First-principles data

* N5Nb4 (I4/m), Na substituting for Nb, 25% Na substitution: WC D(E) averaged from about 0.4 eV below to about 0.4 eV above EF 0.190 states/eV per atom
* ordered PtSe1.6Te0.4 (P-1), Cl substituting for Se (site 1 of 4), 1-in-16 replacement: rev-vdW-DF2 D(E) averaged from about 0.4 eV below to about 0.4 eV above EF 0.327 states/eV per atom
* CaNNi (P42/mmc), Cu substituting for Ni, 1-in-8 replacement: LDA D(E) averaged from about 0.4 eV below to about 0.4 eV above EF 0.496 states/eV per atom, degree of spin polarisation around EF -4.09 %, largest local magnetic moment (spin contribution) 0.407 μB
* ordered Sc5Sb1.5As1.5 (P-62m), Sn substituting for As, 1-in-6 replacement: LDA D(E) averaged from about 0.4 eV below to about 0.4 eV above EF 0.845 states/eV per atom
* TiAgAl2 (I-4m2), neutral Al vacancy (site 2 of 2), 36-atom cell: HSE06 D(E) averaged from about 0.4 eV below to about 0.4 eV above EF 0.609 states/eV per atom
* AlHfInTi (P4mm): r2SCAN D(E) averaged from about 0.4 eV below to about 0.4 eV above EF 0.697 states/eV per atom
* GaGeMn (P4/nmm), Re substituting for Ge, 1-in-8 replacement: N12 D(E) averaged from about 0.4 eV below to about 0.4 eV above EF 0.726 states/eV per atom, degree of spin polarisation around EF -11.61 %, net spin magnetization integrated over the cell 13.75 μB, largest local magnetic moment (spin contribution) 2.225 μB
* Ru (R-3m), neutral H interstitial, periodic cell with 36 atoms: LDA D(E) averaged from about 0.4 eV below to about 0.4 eV above EF 0.869 states/eV per atom
* NbPd5 (C2/m), Pt substituting for Pd (site 2 of 3), 5% Pt substitution: rMS-RPBEl D(E) averaged from about 0.4 eV below to about 0.4 eV above EF 0.787 states/eV per atom
* Ni2Au3CuSn6 (P-3m1), neutral Cu-on-Sn antisite (site 2 of 3), 36-atom cell: r²SCAN+rVV10+SOC D(E) averaged from about 0.4 eV below to about 0.4 eV above EF 0.388 states/eV per atom
* Mo2VO6 (P42/mnm), neutral Mo vacancy, 36-atom cell: r²SCAN+rVV10 D(E) averaged from about 0.4 eV below to about 0.4 eV above EF 0.296 states/eV per atom, degree of spin polarisation around EF 28.16 %, net spin magnetization integrated over the cell 4.862 μB, largest local magnetic moment (spin contribution) 1.294 μB
* Ir3La2Ni (R-3m): r2SCAN D(E) averaged from about 0.4 eV below to about 0.4 eV above EF 0.645 states/eV per atom